Calculated properties

| crystal | symmetry | functional | theoretical Eg^SOC [eV] |
|---|---|---|---|
| Ba2AuSn2 | C2/m, no. 12 | r2SCAN | 0.00 |